Simulation summary

PBEsol ΔSCF on HSE06 geometries run on bilayer of a-HfO₂ on top of a-InGaZn₄O₇, O atom (bonded to 3 Hf at 2.04 to 2.21 Å; 1.8 Å into the amorphous HfO2 from the interface) in a stack (remark: atoms' shifts narrowly missed their lab check; one small model of the interface; includes this model's interface dipole) finished: core-level O 1s binding-energy shift (relative to the mean line inside the amorphous InGaZn4O7) = -0.43 eV, initial-state part of the O 1s shift (relative to the mean line inside the amorphous InGaZn4O7) = -0.73 eV, final-state (screening) part of the O 1s shift (relative to the mean line inside the amorphous InGaZn4O7) = 0.30 eV
optB88-vdW//rev-vdW-DF2 run on AlBr₂Cl adsorbed on the Al/Sc-terminated Al₃Sc(111) surface (remark: the same calculation in rev-vdW-DF2 missed its lab check on binding energies) finished: harmonic free energy of adsorption at 10 Pa (200 °C) = -0.76 eV, harmonic free energy of adsorption at 10 Pa (300 °C) = -0.51 eV, harmonic free energy of adsorption at 10 Pa (400 °C) = -0.26 eV
optB88-vdW//rev-vdW-DF2 run on CH₂C(C)CHC* → CH₂CCHC* + C* on Ru(0001) (remark: not checked against measurements) finished: reaction energy (each species adsorbed separately) = 0.15 eV
r²SCAN run on zinc-blende SiGe (F-43m), interstitial Si, an ordered alloy, charge 0, C1 symmetry, local vibrational mode: the 2nd highest of 4 finished: isotope shift of the harmonic wavenumber (³⁰Si in place of ²⁸Si at the defect's Si) = -7.2 cm-1